Simulation summary

Compound & Space group & System & Functional & Remark & Result & experimental value \\
\hline
NaCu3S2 & I-42d & - & r2SCAN+rVV10 & - & total magnetic moment per atom 0.00 Bohr magnetons per atom & - \\
Y8HfN8F2 & R-3m & face: (0 1 14) & r2SCAN+rVV10 & - & area-averaged γ of the equilibrium crystal shape (ECS) 0.65 J m-2; percentage of total facet area from the dominant form in the equilibrium morphology 69 %; flatness of the equilibrium crystal habit 4.73; elongation of the equilibrium crystal shape 1; sphericity of the equilibrium crystal shape 0.60; formation energy at a particle size of 5 nm -2.232 eV per atom & - \\
MoRe4C3 & P-6m2 & - & r2SCAN & - & shear modulus G 276 GPa; modulus of elasticity in tension 676 GPa & - \\
Ta3Be2B4 & C2/m & - & r2SCAN & - & total magnetic moment per atom 0.00 Bohr magnetons per atom & - \\
Sr2IrO4 & P-62m & - & r2SCAN, with faces that a learned potential relaxed and DFT didn't & - & formation energy of a 5 nm nanoparticle from MLIP-relaxed slabs (no DFT relaxation) -1.993 eV per atom & - \\
Ti3Hg2C2 & R-3m & - & r2SCAN & - & atomic volume 14.4 Å^3/atom & - \\
NaBa4Lu3H6O6 & R-3 & - & r2SCAN & - & ρ 6.21 g/cc; decomposition energy (negative if stable) 9 meV atom⁻¹; crystal binding energy relative to isolated atoms 4.81 eV per atom & - \\
KBaCaYTe4 & P2/m & - & r2SCAN+rVV10 & - & atomic volume 36.2 Å^3/atom & - \\
BaIr3O6 & C2/m & (001) surface & r2SCAN & on (001), next to Ba and O & H2 dissociation barrier starting from the gas-phase molecule at the r2SCAN level 0.59 eV; dissociation barrier of adsorbed H2 (r2SCAN) 0.76 eV; r2SCAN transition-state energy for H2 dissociation 0.59 eV & - \\
ZnMo2O4 & C2/m & - & r2SCAN+U & - & incompressibility 105 GPa & - \\
Al35CmN36 & P3m1 & - & HSE06 & - & calculated band gap Eg 4.76 eV & - \\
CaSmSi2 & Pmmn & (001)-oriented surface & r2SCAN & - & surface energy σ 0.57 J m-2 & - \\
AlTaN2 & P63/mmc & - & r2SCAN & - & formation energy from the elements -1.39 eV per atom & - \\
Ba7Ca16ZnP16 & P3m1 & - & LAK & - & atomic volume 31.2 Å^3/atom & - \\
Cu7HgW8O32 & C2 & - & r2SCAN+U & - & largest site-resolved magnetic moment 0.75 μB; saturation magnetisation μ_0M_s 0.02 T; ferromagnetic stabilization energy relative to the lowest competing magnetic order -4 meV per magnetic atom & - \\
CsCo4Ge3 & P4/mmm & (001)-oriented surface & r2SCAN+rVV10 & - & WF 1.48 eV & - \\
GeSCl2 & Pna21 & - & an optimally tuned hybrid (PBE-based, with a spin-orbit correction) & - & calculated lowest direct band gap minus fundamental band gap from the optimally tuned hybrid 0.07 eV & - \\
TlAs & P4/nmm & - & r2SCAN+rVV10 & - & atomic volume 25.0 Å^3/atom & - \\
Cs4PbSnGe2 & I-4 & - & HSE06 & - & calculated Eg^dir 1.16 eV; calculated band gap with SOC 1.05 eV & - \\
trirutile NiTa2O6 & - & - & HSE06 & - & calculated band gap Eg 4.44 eV & - \\
Cu2ZnSiTe4 & Pmn21 & H in an interstitial position & the study of a defect (r2SCAN+rVV10, against HSE06's band edges) & - & ΔEf of the defect at midgap under optimal growth conditions for its formation 1.34 eV & - \\
W17InAs2 & P4/mmm & - & r2SCAN & - & formation energy from the elements 0.03 eV per atom & - \\
SnO(SO4) & C2/c & (100)-oriented surface & r2SCAN & - & surface energy σ 0.50 J m-2 & - \\
PbS & P-1 & - & r2SCAN+rVV10 & - & formation energy from the elements -0.63 eV per atom & PbS (Fm-3m): formation enthalpy = -100 kJ/mol (298 K) \\
CsCu6O8 & Pmmm & - & r2SCAN & - & shear modulus G 21 GPa; modulus of elasticity in tension 56 GPa & - \\
CoCu49Ge6 & Pmm2 & - & r2SCAN & the magnetic order is undecided & largest site-resolved magnetic moment 1.03 μB; saturation magnetisation μ_0M_s 0.02 T; magnitude of the spin polarisation P at the Fermi energy 6 % & - \\
Rh4Pd2Be5 & Cmmm & - & r2SCAN & - & total magnetic moment per atom 0.00 Bohr magnetons per atom & - \\
CoNi2B & Pnma & (010) surface & r2SCAN & - & surface energy σ 2.63 J m-2 & - \\
NaPd3Ge2 & Imma & (101)-oriented surface & r2SCAN & - & surface energy σ 1.05 J m-2 & - \\
SiOS3 & P31 & - & r2SCAN+rVV10 & - & formation energy from the elements -0.98 eV per atom & - \\
Mg2Ga2Se5 & P-3m1 & neutral Se monovacancy & r2SCAN+rVV10 & - & net magnetic moment of the vacancy supercell relative to the pristine supercell 0.00 μB & - \\
OsIn2Ga & P42/mnm & (100) surface & r2SCAN+rVV10 & - & surface energy σ 1.50 J m-2 & - \\